Simulation summary

When La2ZrSe5 (space group Pnma) is calculated with r²SCAN, the density is 6.28 g/cm³, the energy above competing phases is -22 meV/atom and the cohesive energy is 5.35 eV/atom. We ran r2SCAN+rVV10 on Pb4SeS3 (space group R-3m) and found that its density is 7.73 g/cm³, its energy above competing phases is 4 meV/atom and its cohesive energy is 3.69 eV/atom. We ran r²SCAN on Nb4CoSi (space group P4/mcc) and found that its density is 7.97 g/cm³, its energy above competing phases is 25 meV/atom, its cohesive energy is 6.20 eV/atom and its states at Fermi level is 0.87 per eV per atom. When Mn16O31Se (space group Fmm2) is calculated with r2SCAN+U, the density is 5.21 g/cm³, the energy above competing phases is 121 meV/atom and the states at Fermi level is 0.09 per eV per atom. When β-NaFeO2-type cadmium germanium nitride is calculated with r²SCAN, the density is 6.74 g/cm³, the energy above competing phases is -7 meV/atom and the cohesive energy is 3.74 eV/atom. When holmium niobate (HoNbO4) (space group C2/c) is calculated with r²SCAN, the density is 7.35 g/cm³ and the energy above competing phases is -116 meV/atom. We ran r2SCAN+rVV10 on Co2Ta9S6 (space group P-62m) and found that its density is 10.74 g/cm³, its cohesive energy is 6.92 eV/atom and its states at Fermi level is 0.367 per eV per atom. We ran r²SCAN on HfMn4P2 (space group P42/mnm) and found that its density is 8.48 g/cm³, its energy above competing phases is 59 meV/atom, its cohesive energy is 4.36 eV/atom and its states at Fermi level is 0.73 per eV per atom.